Calculated properties

the reaction Mo(CH2CHCH2)4* → Mo(CH2CHCH2)3* + CH2CHCH2* on Mo(110) precovered with 9.1 NH per nm², 1.75 nm² cell by harmonic transition-state theory on optB88-vdW//rev-vdW-DF2 (remark: the same calculation in rev-vdW-DF2 missed its lab check on clean surfaces' barriers; the layer rearranges into a higher form than its reference, and a lower one may exist; the layer has a lower arrangement that the search missed; may be too fast, as any rise to the separated fragments isn't counted) => decadic logarithm of the forward rate coefficient in s⁻¹ at 200 °C 6.0, decadic logarithm of the forward rate coefficient in s⁻¹ at 300 °C 7.4, decadic logarithm of the forward rate coefficient in s⁻¹ at 400 °C 8.3
6-layer MoS2 in AbA BcB AbA CaC BcB CaC stacking, sites lettered from the bottom, anions in capitals by DFT (LDA) (remark: not checked against measurements; the LDA lacks long-range dispersion) => interlayer binding energy Eb per interface 12.56 meV/Å²
rhombohedral LAO, Co on the Al site, net spin 1 μB at charge +1 and 0 μB at charge 0 by r²SCAN + one-dimensional multiphonon theory with HSE06 coupling (remark: other routes probably dominate; such values missed their lab check badly, and real capture can be far faster) => hole capture cross section by direct multiphonon emission at 300 K for the defect in charge state 0 2.1e-17 cm²
baddeleyite (zirconium dioxide), C on the O site, on the O site with 4 Zr neighbours at a mean 2.21 Å, net spin 0 μB at charge 0 and 1 μB at charge -1, in a metastable form at charge 0 by HSE06 + one-dimensional multiphonon theory (remark: one charge is never the lowest (negative U); a lower electronic state was found; the carrier changes its orbital on the way; one vibration describes it poorly; from an extrapolated curve; such values missed their lab check badly, and real capture can be far faster) => direct non-radiative multiphonon capture cross-section for electrons at 300 K, defect initially in charge state 0 2.8e-17 cm², direct non-radiative multiphonon capture cross-section for electrons at 150 K, defect initially in charge state 0 3.3e-18 cm², direct non-radiative multiphonon capture cross-section for electrons at 450 K, defect initially in charge state 0 8.7e-17 cm², electron capture coefficient Cn at 300 K by direct multiphonon capture, initial charge state 0 1.9e-10 cm³/s, Eσ for electron capture near 300 K, initial charge state q = 0 0.08 eV
amorphous SnO2, reaction Sn-O + HBr → Sn-Br + H-O of one molecule with one Sn-O bond, at one 2.17 Å bond picked as typical, with the attacked Sn bonded to 6 O, and the leaving O to 3 Sn at angles of 101° and 106° to the bond, in the product by r²SCAN+rVV10 (remark: a learned potential made the glass; other bonds change too; the molecule falls apart with no barrier) => Sn–O distance for the scissile bond (attacked to departing atom) 3.12 Å, d(Sn–Br) between the attacked atom and the Br from the molecule 2.59 Å, distance of the transferred hydrogen atom from the molecule's bromine atom 3.34 Å, internuclear distance r from the migrating H to the leaving-group O 0.99 Å
GaAs(110) + 8.9 Cl/nm² (adsorbed on the bare surface), 1.35 nm² cell by RPBE//r²SCAN+rVV10 (remark: a rebuilt layer, which a real surface needn't reach; r2SCAN+rVV10 missed its lab check on level shifts) => surface-modification-induced change in vacuum level relative to the electrostatic potential at the slab center 1.35 eV
non-crystalline In-Zn oxide of metal composition In:Zn = 1:2, Zn atom (bonded to 4 O; 3.54 Å from the defect) at an O vacancy holding two H (charge +2; as one H on metal and a hydroxyl; the missing O was bonded to 1 In and 3 Zn; nearest metals Zn at 1.7 Å, In at 1.9 Å, Zn at 2.2 Å, Zn at 2.7 Å and In at 3.3 Å) by HSE06 on r²SCAN geometries (remark: such values missed their lab check; a learned potential made the glass) => QCC C_Q for Zn-67 -18.7 MHz
(11-20) surface of α-AlF3, reaction Al(Me2amd)3* → Al vacancy + Al(Me2amd)3(g) (Me2amd = N,N'-dimethylacetamidinate) at a top Al atom (originally bonded to 5 F), 1.39 nm² cell by HSE06-D3(BJ)//r²SCAN+rVV10 (remark: not checked against measurements; a state may be metastable) => energy cost of releasing the etch product from the surface into the gas phase 4.27 eV
hydroxylated m-HfO2(-111) with 2.3 terminal and 2.3 bridging OH groups per nm², reaction O-H* + O-Hf(OtBu)3* → (O)2Hf(OtBu)2* + tBuOH (later ligand exchange; following O-H* + Hf(OtBu)4 → O-Hf(OtBu)3* + tBuOH; the grafted Hf is bonded to two O of the surface), 1.31 nm² cell by rev-vdW-DF2//r²SCAN+rVV10 (remark: not checked against measurements) => energy of reaction to the separated products, best of the sites examined 1.62 eV
CO adsorbed on Cl-terminated Ge(111), with one Cl on each top Ge atom, coverage 0.80 per nm², intact by RPBE-D3//r²SCAN+rVV10 (remark: not checked against measurements) => adsorption energy (negative if bound) -0.09 eV
H3PO4-induced Si–C bond scission in SiF3–CH3 (low-k OSG cluster model) in water, 3 further explicit waters, etchant at 1 mol/L, associative path by ωB97M-V/SMD//B3LYP-D4 (remark: this method missed its lab check) => electronic energy of the adduct intermediate relative to the separated reactants -23.8 kJ/mol
β-Si3N4(0001) slab capped with 6.0 NH2/nm² and 6.0 NH/nm², etch step (*N)2TiF2 + HCl(g) → (*N)TiClF2 + *NH (HCl breaking the Ti-N back bond; once the site has reacted with 1 HF; Ti in place of the reacting Si atom; the site also has a dative bond to *NH2), 1.50 nm² cell by r²SCAN+rVV10 => highest occupied level of the slab relative to the vacuum level before reaction -4.66 eV, vacuum-referenced lowest unoccupied eigenvalue of the slab prior to the step -2.15 eV, vacuum-aligned highest occupied level of the product slab, free of gaseous products -5.15 eV, vacuum-aligned lowest unoccupied level of the product slab, free of gaseous products -3.18 eV